Calculated properties

CdInGaSe₂Te₂ [C2]; LDA; formation energy: -0.41 eV atom⁻¹
ZrMo₂SiC₄ [P3m1]; BLYP (remark: doubtful: it includes the strain energy of another functional's geometry); formation energy: -0.06 eV atom⁻¹
yttrium tungsten nitride (YWN₃) [P2₁/m]; HSE06 (remark: doubtful: it includes the strain energy of another functional's geometry); formation energy: -1.03 eV atom⁻¹
magnesium cadmium oxide (Mg₂CdO₃) [Pmmm]; r2SCAN; formation energy: -2.33 eV atom⁻¹
CsTlBa2Br6 [R3]; r2SCAN-L; formation energy: -2.11 eV atom⁻¹
manganese indium boride (Mn₂InB₂) [Cmmm]; r2SCAN; formation energy: -0.03 eV atom⁻¹
lithium calcium scandium fluoride (LiCaScF₆) [P6̄]; r2SCAN; formation energy: -3.96 eV atom⁻¹
RbHg4P2Bi [R-3m]; SOGGA; formation energy: -0.02 eV atom⁻¹